Relaxed structures from a DFT study of these cases:
- a Si vacancy with added H near the interface of SiO2 on 4H-SiC(11-20)
- a Si vacancy near the interface of SiO2 on 4H-SiC(11-20)

They can include metastable forms and reference structures, such as a clean host or a free molecule. Learned potentials proposed many of the starting structures, and made any amorphous part.

A periodic cell (C80H5O57Si105, charge -3), relaxed in r2SCAN:
247
Lattice="10.6618 0 0 0 10.0772 0 0.455 0.5969 26.1351" pbc="T T T"
C 8.107 2.116 0.518
Si 2.809 0.155 0.622
C 2.829 2.079 0.579
C 6.422 9.521 0.617
Si 8.123 0.212 0.717
Si 4.574 5.19 0.723
C 4.555 7.08 0.656
C 10.052 7.224 0.735
Si 6.347 7.625 0.666
Si 1.023 2.636 0.769
Si 6.333 2.727 0.77
C 0.936 4.533 0.772
C 6.341 4.599 0.81
Si 9.923 5.354 0.787
C 1.088 9.515 0.751
Si 1.177 7.671 0.89
Si 9.023 2.731 2.144
Si 0.13 0.173 2.229
Si 5.451 0.151 2.169
Si 3.699 2.67 2.191
C 3.687 4.554 2.233
C 7.273 7.109 2.216
Si 9.05 7.773 2.239
C 3.677 9.619 2.189
C 9.018 9.66 2.224
C 5.464 2.04 2.251
C 0.123 2.057 2.255
C 9.03 4.623 2.261
Si 1.913 5.164 2.293
Si 7.251 5.225 2.312
Si 3.722 7.714 2.256
C 1.985 7.035 2.366
C 2.795 2.061 3.732
C 8.135 2.09 3.711
C 6.359 9.618 3.719
Si 2.803 0.169 3.756
Si 8.131 0.197 3.767
Si 1.013 2.682 3.802
Si 6.352 2.684 3.79
C 1.019 4.564 3.811
C 6.352 4.575 3.805
Si 4.58 5.201 3.79
Si 9.912 5.215 3.813
C 4.615 7.101 3.769
C 9.918 7.117 3.776
Si 1.039 7.721 3.832
Si 6.383 7.734 3.774
C 1.03 9.611 3.758
Si 0.135 0.17 5.322
Si 5.466 0.169 5.298
C 0.129 2.061 5.318
C 5.464 2.062 5.307
Si 3.685 2.686 5.304
Si 9.017 2.697 5.303
C 3.689 4.576 5.309
C 9.021 4.583 5.32
Si 7.244 5.209 5.347
C 1.924 7.101 5.342
C 7.256 7.107 5.303
Si 3.702 7.726 5.322
Si 9.028 7.736 5.329
C 3.69 9.615 5.285
C 9.015 9.627 5.292
Si 1.914 5.204 5.353
C 2.794 2.064 6.825
C 8.126 2.069 6.826
C 4.588 7.103 6.836
C 9.916 7.109 6.846
C 1.021 9.617 6.844
C 6.353 9.618 6.825
Si 2.798 0.17 6.852
Si 8.13 0.175 6.856
Si 1.016 2.69 6.88
Si 6.35 2.69 6.868
C 1.024 4.577 6.865
C 6.355 4.579 6.858
Si 4.579 5.207 6.869
Si 9.912 5.212 6.875
Si 1.03 7.728 6.887
Si 6.363 7.729 6.861
C 5.456 2.065 8.384
C 10.788 2.067 8.399
Si 3.678 2.69 8.393
Si 9.014 2.699 8.402
C 3.686 4.577 8.379
C 9.027 4.584 8.378
Si 1.91 5.208 8.433
Si 7.255 5.21 8.414
C 1.919 7.105 8.395
C 7.253 7.106 8.375
Si 3.693 7.725 8.395
Si 9.03 7.73 8.415
C 3.683 9.615 8.37
C 9.015 9.619 8.371
Si 5.459 10.248 8.395
Si 10.79 10.252 8.413
C 2.786 2.06 9.9
C 8.113 2.065 9.905
C 1.027 4.579 9.945
C 6.357 4.582 9.918
Si 4.591 5.203 9.936
C 4.594 7.099 9.893
C 9.92 7.106 9.92
Si 6.369 7.727 9.938
C 1.011 9.622 9.931
C 6.345 9.617 9.91
Si 2.786 10.245 9.937
Si 8.121 10.256 9.932
Si 1.008 2.701 9.979
Si 6.348 2.697 9.95
Si 9.916 5.214 9.957
Si 1.026 7.725 9.963
C 8.971 4.54 11.386
C 3.713 4.57 11.432
C 7.275 7.106 11.442
Si 3.69 7.707 11.442
C 3.683 9.6 11.448
C 8.994 9.64 11.435
C 5.45 2.067 11.474
C 10.774 2.087 11.51
Si 3.672 2.695 11.452
Si 9 2.688 11.48
Si 1.906 5.202 11.544
Si 7.25 5.209 11.49
C 1.931 7.105 11.456
Si 9.075 7.721 11.528
Si 5.442 10.254 11.469
Si 10.776 10.266 11.504
H 9.491 4.898 12.295
C 2.749 2.022 12.91
C 4.643 7.035 12.9
C 8.085 2.042 13.002
Si 6.345 2.698 13.049
C 6.363 4.572 13.028
Si 4.588 5.151 13.012
C 9.94 7.234 12.997
Si 1.001 7.716 13.011
Si 6.386 7.729 12.966
C 1.017 9.629 13.013
C 6.302 9.627 12.99
Si 2.763 10.241 12.996
Si 8.091 10.229 13.001
Si 1.023 2.804 13.078
C 1.222 4.588 13.055
Si 3.567 2.612 14.426
Si 3.836 7.675 14.396
Si 8.97 2.775 14.467
Si 1.944 5.308 14.545
Si 7.326 5.28 14.527
C 2.065 7.208 14.522
C 7.258 7.162 14.5
Si 9.044 7.683 14.486
C 3.726 9.521 14.48
C 8.971 9.568 14.493
Si 10.683 10.231 14.505
C 5.361 2.045 14.573
C 10.731 2.044 14.577
C 3.731 4.505 14.605
C 8.932 4.551 14.587
Si 5.448 10.225 14.586
H 8.493 10.004 15.377
H 2.891 2.085 15.629
O 4.733 7.282 15.749
O 0.955 5.069 15.817
Si 9.985 5.29 15.834
O 3.043 9.483 15.803
O 5.52 2.724 15.876
O 6.366 5.115 15.892
O 9.693 6.925 15.854
Si 6.288 7.805 15.939
Si 1.761 8.404 15.915
O 0.551 9.476 15.872
O 6.185 9.463 15.853
O 8.514 2.226 16.013
O 0.392 2.42 15.994
Si 4.982 4.306 15.965
Si 9.735 2.815 16.92
O 9.683 4.418 17.25
O 1.672 7.637 17.348
O 4.324 4.58 17.434
O 6.899 7.504 17.446
O 9.763 2.067 18.353
Si 1.731 7.789 18.925
Si 7.148 8.149 18.895
Si 4.553 4.247 18.965
O 8.597 8.893 18.991
O 5.85 9.101 19.18
O 4.123 2.735 19.295
O 3.319 7.979 19.259
O 6.109 4.374 19.383
O 0.645 8.922 19.382
O 3.611 10.383 19.672
O 1.385 6.476 19.837
Si 9.334 2.121 19.881
O 3.693 5.209 19.926
Si 4.393 9.01 19.861
Si 9.838 9.224 19.992
O 7.776 2.471 20.122
Si 3.316 1.746 20.242
O 1.744 2.09 20.239
O 7.177 7.122 20.156
O 9.686 0.672 20.484
Si 6.892 3.711 20.627
O 10.149 3.202 20.773
Si 2.438 5.703 20.794
Si 0.979 3.012 21.319
O 7.755 4.881 21.323
O 9.729 8.41 21.388
O 4.609 8.65 21.431
O 1.676 4.457 21.479
Si 7.176 6.361 21.573
O 3.734 1.794 21.806
O 5.852 3.244 21.761
O 3.023 6.614 22.014
O 5.661 6.347 22.171
Si 4.415 7.361 22.38
Si 5.02 2.22 22.66
O 8.106 7.006 22.735
O 1.027 2.293 22.79
Si 8.991 8.354 22.809
O 5.906 0.926 22.994
O 7.996 9.581 23.135
Si 7.199 0.664 23.925
O 8.087 2.027 23.929
O 4.413 7.879 23.912
O 4.549 2.912 24.033
O 10.132 8.279 23.966
O 10.051 3.771 24.051
Si 0.87 3.129 24.162
O 2.235 4.019 24.341
O 7.603 4.562 24.433
Si 8.653 3.303 24.751
Si 3.649 3.665 25.125
Si 3.968 8.346 25.381
Si 10.304 8.977 25.407
O 6.481 10.473 25.381
O 4.324 5.097 25.529
Si 7.772 5.795 25.506
O 7.451 7.419 25.463
O 0.971 9.954 25.52
O 3.874 9.986 25.476
O 9.152 10.115 25.524
O 0.77 2.448 25.631
H 6.024 2.892 25.734
O 9.383 5.656 25.676
O 2.476 7.744 25.7
H 1.918 5.527 26.039

A periodic cell (C80H5O57Si105, charge -3), relaxed in r2SCAN:
247
Lattice="10.6618 0 0 0 10.0772 0 0.455 0.5969 26.1351" pbc="T T T"
C 8.099 2.111 0.515
Si 2.802 0.15 0.624
C 2.819 2.075 0.58
C 6.416 9.516 0.616
Si 8.117 0.207 0.717
Si 4.567 5.185 0.723
C 4.548 7.075 0.655
C 10.046 7.219 0.733
Si 6.341 7.62 0.667
Si 1.014 2.631 0.771
Si 6.325 2.721 0.77
C 0.929 4.527 0.771
C 6.334 4.594 0.809
Si 9.915 5.348 0.784
C 1.082 9.511 0.753
Si 1.171 7.666 0.89
Si 9.015 2.726 2.144
Si 5.445 0.146 2.17
Si 0.124 0.167 2.231
C 5.456 2.034 2.249
Si 3.691 2.665 2.192
C 3.68 4.549 2.232
C 7.267 7.104 2.214
Si 9.044 7.767 2.24
C 3.671 9.613 2.189
C 9.011 9.655 2.222
C 0.114 2.051 2.254
C 9.023 4.618 2.255
Si 1.906 5.158 2.294
Si 7.244 5.22 2.312
Si 3.716 7.708 2.257
C 1.979 7.029 2.365
C 2.788 2.055 3.731
C 8.127 2.084 3.708
C 6.353 9.611 3.718
Si 2.797 0.163 3.758
Si 8.125 0.191 3.767
Si 1.006 2.677 3.803
Si 6.345 2.678 3.79
C 1.012 4.558 3.81
C 6.344 4.568 3.803
Si 4.572 5.194 3.791
Si 9.904 5.208 3.809
C 4.608 7.095 3.768
C 9.912 7.111 3.774
Si 1.032 7.714 3.833
Si 6.376 7.727 3.775
C 1.024 9.605 3.758
Si 0.128 0.164 5.323
Si 5.46 0.162 5.299
C 0.122 2.055 5.317
C 5.457 2.055 5.305
Si 3.678 2.679 5.305
Si 9.01 2.691 5.303
C 3.682 4.569 5.307
C 9.013 4.577 5.31
Si 7.238 5.202 5.346
C 1.918 7.094 5.342
C 7.25 7.1 5.303
Si 3.695 7.719 5.323
Si 9.022 7.728 5.331
C 3.684 9.608 5.285
C 9.009 9.62 5.291
Si 1.906 5.197 5.354
C 2.787 2.057 6.825
C 8.12 2.061 6.824
C 4.581 7.096 6.837
C 9.91 7.101 6.844
C 1.016 9.611 6.845
C 6.348 9.61 6.825
Si 2.791 0.164 6.852
Si 8.126 0.168 6.858
Si 1.008 2.685 6.882
Si 6.345 2.683 6.868
C 1.015 4.571 6.864
C 6.346 4.571 6.855
Si 4.571 5.199 6.87
Si 9.902 5.203 6.872
Si 1.022 7.721 6.887
Si 6.358 7.72 6.862
C 5.449 2.058 8.382
C 10.783 2.061 8.401
Si 3.673 2.685 8.391
Si 9.006 2.699 8.404
C 3.669 4.571 8.375
C 9.026 4.58 8.364
Si 1.894 5.2 8.437
Si 7.252 5.197 8.415
C 1.911 7.099 8.397
C 7.248 7.097 8.375
Si 3.685 7.718 8.394
Si 9.027 7.716 8.419
C 3.678 9.608 8.37
C 9.012 9.605 8.37
Si 5.455 10.242 8.393
Si 10.783 10.246 8.414
C 8.107 2.039 9.899
C 2.784 2.055 9.902
Si 6.352 2.696 9.943
C 6.329 4.578 9.91
Si 4.578 5.196 9.929
C 4.584 7.093 9.893
C 9.916 7.096 9.927
Si 6.365 7.716 9.935
C 1.008 9.615 9.933
C 6.339 9.606 9.91
Si 2.781 10.24 9.934
Si 8.118 10.246 9.927
Si 1.003 2.7 9.98
C 1.02 4.574 9.955
Si 9.888 5.19 10.005
Si 1.015 7.715 9.963
C 8.941 4.524 11.348
Si 3.671 2.692 11.447
C 3.706 4.567 11.438
C 7.274 7.099 11.437
Si 3.684 7.702 11.437
C 3.681 9.595 11.449
C 8.995 9.627 11.437
C 5.45 2.066 11.474
C 10.773 2.086 11.513
Si 9.003 2.746 11.458
Si 7.296 5.189 11.462
C 1.923 7.101 11.464
Si 9.075 7.699 11.532
Si 5.441 10.251 11.461
Si 10.772 10.268 11.498
Si 1.893 5.196 11.552
C 2.753 2.02 12.913
C 4.646 7.034 12.898
Si 6.388 7.73 12.946
C 8.087 2.048 12.989
Si 6.346 2.697 13.039
C 6.376 4.574 13.023
Si 4.597 5.151 13
C 9.939 7.246 13.027
Si 1.002 7.716 13.017
C 1.019 9.631 13.015
C 6.306 9.627 12.986
Si 2.767 10.238 12.993
Si 8.095 10.234 12.986
Si 1.03 2.803 13.067
C 1.235 4.586 13.089
H 9.435 4.96 13.573
Si 3.573 2.615 14.424
Si 8.985 2.745 14.428
Si 3.846 7.671 14.393
C 9.005 4.594 14.524
Si 7.298 5.307 14.498
C 2.076 7.208 14.53
C 7.262 7.169 14.498
Si 9.045 7.723 14.491
C 3.733 9.516 14.48
C 8.966 9.597 14.504
Si 10.692 10.229 14.501
C 5.363 2.038 14.57
C 10.731 2.045 14.579
C 3.763 4.509 14.614
Si 1.977 5.309 14.557
Si 5.452 10.223 14.574
H 8.486 10.041 15.382
H 2.89 2.098 15.629
O 4.754 7.266 15.746
O 3.059 9.483 15.81
O 5.517 2.696 15.887
O 6.451 5.037 15.892
O 0.986 5.082 15.85
Si 10.037 5.34 15.864
O 9.697 6.948 15.865
Si 6.295 7.818 15.938
Si 1.777 8.409 15.916
O 0.562 9.479 15.87
O 6.191 9.47 15.851
O 8.465 2.339 15.976
O 0.356 2.436 16.004
Si 5.02 4.287 15.964
Si 9.7 2.847 16.911
O 9.63 4.457 17.217
O 1.674 7.638 17.347
O 4.381 4.598 17.431
O 6.913 7.5 17.438
O 9.69 2.106 18.339
Si 1.74 7.79 18.924
Si 7.161 8.137 18.893
Si 4.574 4.26 18.967
O 8.608 8.886 18.985
O 5.865 9.087 19.181
O 4.093 2.764 19.293
O 3.325 7.993 19.253
O 6.128 4.352 19.393
O 0.653 8.92 19.381
O 3.651 10.399 19.649
O 1.398 6.473 19.829
Si 9.324 2.128 19.888
O 3.726 5.249 19.911
Si 4.406 9.014 19.859
Si 9.847 9.223 19.989
O 7.196 7.102 20.146
Si 3.317 1.747 20.236
O 1.737 2.057 20.235
O 7.771 2.453 20.176
O 9.706 0.678 20.458
Si 6.889 3.703 20.658
O 10.162 3.213 20.751
Si 2.459 5.705 20.784
Si 0.989 3.003 21.308
O 7.757 4.875 21.342
O 1.713 4.437 21.446
O 9.732 8.421 21.388
O 4.607 8.657 21.43
Si 7.182 6.36 21.575
O 3.73 1.788 21.8
O 5.831 3.254 21.779
O 3.028 6.614 22.011
O 5.665 6.357 22.164
Si 4.417 7.368 22.382
Si 5.008 2.212 22.669
O 8.114 7.01 22.73
O 1.021 2.299 22.782
Si 8.993 8.36 22.81
O 5.902 0.922 22.989
O 7.993 9.583 23.128
Si 7.195 0.663 23.926
O 8.079 2.027 23.924
O 4.41 7.881 23.912
O 4.531 2.896 24.041
O 10.042 3.766 24.045
O 10.133 8.282 23.964
Si 0.862 3.129 24.16
O 2.227 4.018 24.336
O 7.596 4.56 24.43
Si 8.645 3.3 24.753
Si 3.637 3.66 25.131
Si 3.962 8.343 25.384
Si 10.299 8.975 25.41
O 6.475 10.468 25.378
O 4.318 5.091 25.527
Si 7.765 5.791 25.507
O 7.444 7.415 25.46
O 0.964 9.953 25.521
O 3.868 9.984 25.476
O 9.144 10.111 25.521
O 0.762 2.446 25.628
H 6.017 2.888 25.733
O 9.377 5.652 25.67
O 2.469 7.741 25.697
H 1.912 5.522 26.038

A periodic cell (C80H5O57Si105, charge -2, net moment 1 μB), relaxed in r2SCAN:
247
Lattice="10.6618 0 0 0 10.0772 0 0.455 0.5969 26.1351" pbc="T T T"
C 8.1 2.113 0.515
Si 2.802 0.153 0.622
C 2.82 2.077 0.58
C 6.416 9.518 0.614
Si 8.117 0.209 0.714
Si 4.567 5.187 0.72
C 4.548 7.076 0.655
C 10.046 7.221 0.734
Si 6.341 7.622 0.663
Si 1.015 2.632 0.769
Si 6.326 2.723 0.768
C 0.929 4.529 0.771
C 6.334 4.596 0.808
Si 9.916 5.35 0.782
C 1.083 9.512 0.752
Si 1.171 7.668 0.888
Si 9.016 2.728 2.14
Si 5.445 0.148 2.166
Si 0.123 0.169 2.227
C 5.457 2.037 2.25
Si 3.692 2.667 2.189
C 3.68 4.551 2.232
C 7.267 7.106 2.215
Si 9.044 7.769 2.236
C 3.671 9.615 2.19
C 9.011 9.657 2.222
C 0.115 2.054 2.256
C 9.023 4.619 2.256
Si 1.907 5.16 2.29
Si 7.245 5.222 2.308
Si 3.716 7.711 2.254
C 1.979 7.031 2.365
C 2.789 2.058 3.733
C 8.128 2.086 3.711
C 6.353 9.614 3.718
Si 2.797 0.165 3.753
Si 8.125 0.193 3.762
Si 1.006 2.679 3.8
Si 6.346 2.68 3.786
C 1.012 4.56 3.811
C 6.344 4.571 3.803
Si 4.573 5.197 3.786
Si 9.905 5.211 3.806
C 4.608 7.097 3.769
C 9.912 7.113 3.775
Si 1.032 7.717 3.828
Si 6.376 7.73 3.77
C 1.024 9.607 3.759
Si 0.129 0.167 5.317
Si 5.461 0.165 5.293
C 0.123 2.057 5.319
C 5.458 2.058 5.307
Si 3.679 2.682 5.3
Si 9.011 2.693 5.298
C 3.682 4.572 5.309
C 9.013 4.579 5.313
Si 1.907 5.2 5.348
Si 7.237 5.204 5.341
C 1.918 7.097 5.343
C 7.249 7.102 5.303
Si 3.696 7.721 5.317
Si 9.021 7.731 5.323
C 3.684 9.611 5.286
C 9.009 9.623 5.292
Si 2.793 0.167 6.846
C 2.788 2.06 6.827
C 8.121 2.064 6.827
C 4.58 7.099 6.837
C 9.911 7.103 6.843
C 1.016 9.614 6.846
C 6.348 9.612 6.826
Si 8.125 0.171 6.85
Si 1.009 2.687 6.876
Si 6.345 2.686 6.863
C 1.016 4.574 6.865
C 6.346 4.574 6.856
Si 4.571 5.202 6.864
Si 9.902 5.204 6.866
Si 1.023 7.724 6.88
Si 6.357 7.723 6.854
C 5.45 2.061 8.385
C 10.784 2.065 8.404
Si 3.673 2.688 8.386
Si 9.006 2.698 8.399
C 3.67 4.574 8.378
C 9.025 4.581 8.368
Si 1.895 5.203 8.428
Si 7.249 5.198 8.409
C 1.912 7.102 8.397
C 7.248 7.099 8.374
Si 3.687 7.722 8.387
Si 9.026 7.72 8.401
C 3.679 9.612 8.372
C 9.012 9.61 8.372
Si 5.456 10.245 8.386
Si 10.785 10.25 8.405
C 8.111 2.045 9.91
C 2.783 2.059 9.904
Si 6.348 2.695 9.941
C 6.328 4.578 9.913
Si 4.576 5.197 9.925
C 4.586 7.095 9.893
C 9.919 7.098 9.917
Si 1.022 7.724 9.95
Si 6.362 7.72 9.923
C 1.009 9.621 9.934
C 6.34 9.61 9.912
Si 2.784 10.246 9.928
Si 8.119 10.248 9.922
Si 1.004 2.702 9.973
C 1.02 4.579 9.956
Si 9.886 5.19 9.99
Si 3.668 2.693 11.445
C 8.946 4.548 11.364
C 3.703 4.569 11.443
C 7.271 7.1 11.436
Si 3.699 7.71 11.432
C 9.002 9.62 11.447
C 5.446 2.068 11.478
C 10.77 2.094 11.519
Si 9.001 2.755 11.462
Si 1.9 5.205 11.536
Si 7.285 5.187 11.458
C 1.935 7.107 11.458
Si 9.051 7.705 11.47
C 3.681 9.602 11.453
Si 5.442 10.255 11.459
Si 10.777 10.274 11.49
C 2.739 2.034 12.918
C 4.649 7.037 12.901
Si 6.386 7.734 12.948
C 8.084 2.047 12.993
Si 6.339 2.696 13.039
C 6.373 4.575 13.024
Si 4.596 5.152 13.003
C 9.961 7.291 13.019
Si 1.077 7.718 13.018
C 1.011 9.625 13.014
C 6.307 9.628 12.987
Si 2.768 10.244 12.993
Si 8.089 10.234 12.983
Si 1.017 2.81 13.071
C 1.224 4.622 13.091
H 9.412 4.914 13.564
Si 3.571 2.614 14.433
Si 8.972 2.734 14.44
Si 3.858 7.679 14.398
C 8.997 4.59 14.532
Si 7.284 5.297 14.506
C 2.087 7.212 14.542
C 7.261 7.163 14.504
Si 9.026 7.707 14.539
C 3.732 9.523 14.482
C 8.981 9.577 14.482
Si 10.7 10.23 14.505
C 5.361 2.041 14.571
C 10.723 2.047 14.582
C 3.76 4.509 14.616
Si 1.991 5.316 14.576
Si 5.453 10.227 14.577
H 8.49 9.983 15.374
H 2.886 2.098 15.636
O 4.757 7.272 15.749
O 3.062 9.493 15.812
O 6.2 9.471 15.845
O 5.513 2.696 15.887
O 6.441 5.036 15.897
O 0.99 5.073 15.853
Si 10.041 5.313 15.879
O 9.709 6.928 15.864
Si 1.786 8.417 15.937
O 0.561 9.476 15.87
O 8.46 2.321 15.981
O 0.349 2.431 16.003
Si 5.011 4.283 15.982
Si 6.295 7.821 15.956
Si 9.694 2.823 16.928
O 9.625 4.436 17.22
O 4.369 4.598 17.437
O 6.927 7.5 17.439
O 1.673 7.634 17.351
O 9.687 2.082 18.347
Si 1.742 7.789 18.936
Si 7.165 8.134 18.907
Si 4.568 4.258 18.979
O 8.613 8.88 18.985
O 3.327 7.996 19.244
O 5.865 9.08 19.171
O 4.072 2.766 19.291
O 6.127 4.338 19.384
O 0.651 8.918 19.378
O 3.659 10.399 19.647
O 1.401 6.468 19.831
Si 9.321 2.117 19.902
O 3.732 5.258 19.916
Si 4.409 9.013 19.861
Si 9.847 9.214 19.999
Si 3.312 1.741 20.241
O 1.729 2.041 20.239
O 7.768 2.446 20.174
O 7.194 7.096 20.151
O 9.703 0.668 20.47
O 10.162 3.208 20.749
Si 6.885 3.697 20.658
Si 2.46 5.701 20.793
Si 0.989 2.994 21.311
O 7.754 4.869 21.338
O 1.718 4.426 21.441
O 9.731 8.405 21.39
O 4.611 8.649 21.427
Si 7.18 6.353 21.583
O 3.725 1.784 21.803
O 5.823 3.251 21.772
O 3.025 6.614 22.015
O 5.663 6.35 22.167
Si 4.417 7.363 22.385
Si 5.006 2.209 22.671
O 8.112 7.003 22.735
O 1.018 2.294 22.785
Si 8.992 8.353 22.814
O 5.903 0.92 22.986
O 7.994 9.58 23.127
Si 7.195 0.661 23.923
O 8.079 2.025 23.923
O 4.412 7.882 23.912
O 4.533 2.896 24.041
O 10.042 3.767 24.044
O 10.134 8.278 23.965
Si 0.861 3.127 24.162
O 2.226 4.017 24.337
O 7.594 4.559 24.43
Si 8.645 3.3 24.749
Si 3.637 3.662 25.128
Si 3.963 8.345 25.383
Si 10.3 8.976 25.409
O 6.475 10.468 25.377
O 4.317 5.093 25.527
Si 7.765 5.792 25.504
O 7.445 7.416 25.46
O 0.965 9.953 25.522
O 3.869 9.985 25.476
O 9.145 10.112 25.52
O 0.76 2.447 25.631
H 6.016 2.885 25.734
O 9.377 5.652 25.671
O 2.47 7.742 25.698
H 1.913 5.523 26.038

A periodic cell (C80H5O57Si105, charge -2, net moment 1 μB), relaxed in r2SCAN:
247
Lattice="10.6618 0 0 0 10.0772 0 0.455 0.5969 26.1351" pbc="T T T"
C 8.101 2.114 0.516
Si 2.803 0.153 0.62
C 2.824 2.077 0.577
C 6.417 9.519 0.615
Si 8.118 0.21 0.714
Si 4.569 5.188 0.72
C 4.55 7.078 0.657
C 10.047 7.222 0.734
Si 6.342 7.623 0.664
Si 1.019 2.633 0.766
Si 6.327 2.724 0.768
C 0.931 4.53 0.77
C 6.335 4.596 0.808
Si 9.918 5.351 0.78
C 1.083 9.513 0.751
Si 1.172 7.669 0.887
Si 9.018 2.729 2.138
Si 5.446 0.149 2.166
Si 0.125 0.171 2.226
Si 3.695 2.668 2.187
C 3.682 4.552 2.233
C 7.268 7.107 2.216
Si 9.045 7.771 2.235
C 3.672 9.616 2.19
C 9.012 9.658 2.223
C 5.459 2.038 2.251
C 0.118 2.055 2.255
C 9.025 4.62 2.255
Si 1.908 5.162 2.288
Si 7.246 5.223 2.308
Si 3.717 7.712 2.254
C 1.98 7.033 2.366
C 2.791 2.059 3.733
C 8.13 2.088 3.711
C 6.354 9.615 3.72
Si 2.798 0.167 3.753
Si 8.126 0.195 3.762
Si 1.008 2.68 3.798
Si 6.348 2.682 3.786
C 1.014 4.562 3.809
C 6.346 4.572 3.804
Si 4.575 5.198 3.786
Si 9.906 5.212 3.803
C 4.609 7.099 3.77
C 9.912 7.115 3.775
Si 1.033 7.719 3.827
Si 6.377 7.731 3.77
C 1.025 9.609 3.758
Si 0.13 0.169 5.316
Si 5.462 0.167 5.294
C 0.125 2.059 5.319
C 5.46 2.059 5.308
Si 3.681 2.683 5.299
Si 9.012 2.695 5.298
C 3.684 4.573 5.31
C 9.015 4.581 5.31
Si 1.909 5.202 5.345
Si 7.239 5.206 5.341
C 1.919 7.099 5.343
C 7.25 7.104 5.305
Si 3.697 7.723 5.317
Si 9.022 7.733 5.323
C 3.686 9.613 5.287
C 9.01 9.625 5.293
Si 2.794 0.168 6.846
C 2.791 2.062 6.828
C 8.123 2.067 6.829
C 4.582 7.1 6.839
C 9.911 7.106 6.844
C 1.017 9.616 6.846
C 6.349 9.614 6.828
Si 8.126 0.174 6.851
Si 1.011 2.689 6.874
Si 6.347 2.688 6.864
C 1.017 4.575 6.861
C 6.349 4.576 6.859
Si 4.574 5.203 6.863
Si 9.902 5.207 6.861
Si 1.023 7.727 6.878
Si 6.358 7.725 6.856
C 5.454 2.063 8.388
C 10.786 2.068 8.403
Si 3.678 2.688 8.385
Si 9.007 2.701 8.401
C 3.675 4.576 8.381
C 9.026 4.584 8.361
Si 1.9 5.205 8.417
Si 7.249 5.2 8.413
C 1.913 7.104 8.397
C 7.247 7.101 8.378
Si 3.688 7.724 8.387
Si 9.024 7.724 8.402
C 3.68 9.613 8.373
C 9.011 9.614 8.374
Si 5.458 10.247 8.389
Si 10.785 10.252 8.404
C 2.786 2.061 9.904
C 8.115 2.051 9.917
Si 6.353 2.698 9.946
C 1.023 4.58 9.944
C 6.335 4.582 9.926
Si 4.582 5.2 9.93
C 4.585 7.097 9.898
C 9.918 7.103 9.917
Si 1.018 7.728 9.945
Si 6.365 7.722 9.93
C 1.009 9.623 9.933
C 6.34 9.612 9.916
Si 2.786 10.246 9.928
Si 8.118 10.252 9.927
Si 1.006 2.7 9.969
Si 9.884 5.195 9.977
Si 3.676 2.688 11.442
C 8.968 4.556 11.357
C 7.271 7.104 11.444
Si 3.702 7.713 11.437
C 5.449 2.07 11.48
C 10.773 2.09 11.515
Si 9.002 2.762 11.479
C 3.699 4.568 11.457
Si 1.925 5.211 11.488
Si 7.301 5.191 11.482
C 1.929 7.107 11.46
Si 9.045 7.71 11.475
C 3.679 9.605 11.454
C 9 9.624 11.452
Si 5.446 10.258 11.465
Si 10.77 10.27 11.487
C 2.746 2.038 12.917
C 4.649 7.042 12.905
C 8.093 2.058 13.007
Si 6.35 2.705 13.046
C 6.374 4.577 13.032
Si 4.609 5.16 13.01
C 9.953 7.301 13.031
Si 1.077 7.741 13.022
Si 6.393 7.738 12.964
C 1.003 9.633 13.017
C 6.306 9.635 12.993
Si 2.767 10.244 12.993
Si 8.089 10.247 12.998
Si 1.02 2.74 13.072
C 1.185 4.609 13.074
H 10.801 4.956 13.09
Si 3.574 2.605 14.44
Si 3.856 7.692 14.4
Si 8.972 2.804 14.461
Si 7.329 5.289 14.523
C 2.082 7.218 14.54
C 7.253 7.171 14.514
C 3.726 9.535 14.481
C 8.975 9.572 14.489
Si 10.682 10.238 14.518
C 5.363 2.051 14.572
C 10.727 2.053 14.583
C 3.729 4.505 14.601
C 8.962 4.598 14.601
Si 1.999 5.327 14.615
Si 9.015 7.694 14.564
Si 5.455 10.233 14.586
H 8.489 9.989 15.379
H 2.886 2.088 15.639
O 0.953 5.086 15.828
O 4.734 7.29 15.756
O 3.052 9.502 15.806
O 5.51 2.726 15.877
O 6.37 5.109 15.882
Si 9.98 5.301 15.89
O 9.697 6.941 15.899
Si 1.778 8.424 15.944
O 0.556 9.482 15.875
O 6.186 9.472 15.854
O 8.51 2.265 16.001
O 0.389 2.434 15.99
Si 4.985 4.308 15.979
Si 6.285 7.816 15.961
Si 9.734 2.812 16.935
O 9.696 4.415 17.281
O 4.32 4.592 17.431
O 6.907 7.506 17.449
O 1.677 7.64 17.355
O 9.754 2.044 18.348
Si 1.733 7.794 18.943
Si 7.15 8.147 18.911
Si 4.546 4.253 18.971
O 8.601 8.887 18.988
O 5.851 9.096 19.177
O 4.086 2.749 19.282
O 3.32 7.99 19.255
O 6.105 4.36 19.37
O 0.641 8.924 19.377
O 3.63 10.391 19.665
O 1.386 6.477 19.838
Si 9.33 2.114 19.885
O 3.698 5.234 19.919
Si 4.397 9.014 19.869
Si 9.835 9.219 20.001
O 7.773 2.468 20.107
Si 3.308 1.747 20.243
O 1.73 2.066 20.239
O 7.178 7.113 20.159
O 9.682 0.667 20.487
Si 6.888 3.705 20.622
O 10.149 3.203 20.757
Si 2.439 5.702 20.8
Si 0.977 3.002 21.317
O 7.751 4.874 21.316
O 9.725 8.401 21.389
O 4.61 8.646 21.433
O 1.687 4.442 21.463
Si 7.173 6.352 21.58
O 5.846 3.235 21.749
O 3.726 1.799 21.804
O 3.02 6.614 22.017
O 5.657 6.34 22.169
Si 4.414 7.358 22.387
Si 5.016 2.217 22.661
O 8.106 6.998 22.737
O 1.017 2.29 22.787
Si 8.986 8.348 22.814
O 5.899 0.921 22.99
O 7.988 9.574 23.132
Si 7.192 0.659 23.923
O 8.079 2.023 23.925
O 4.413 7.876 23.915
O 4.55 2.916 24.03
O 10.044 3.766 24.048
O 10.13 8.276 23.965
Si 0.863 3.125 24.161
O 2.229 4.013 24.337
O 7.595 4.558 24.43
Si 8.645 3.299 24.747
Si 3.644 3.663 25.122
Si 3.964 8.344 25.383
Si 10.3 8.976 25.406
O 6.475 10.469 25.379
O 4.317 5.096 25.529
Si 7.767 5.792 25.502
O 7.446 7.417 25.461
O 0.967 9.952 25.521
O 3.87 9.984 25.476
O 9.147 10.112 25.522
O 0.762 2.446 25.632
H 6.017 2.885 25.735
O 9.378 5.654 25.67
O 2.471 7.741 25.7
H 1.914 5.524 26.036
